Simulation summary

Within GGA-PBEsol, AgCu₅ (#189) is found to have a ρ(300 K) of 2.7 micro-ohm cm.